We ran PBE+D3(BJ) on Sb6TeSe5 (P3m1) and found that its average volume per atom is 27.5 A^3/atom.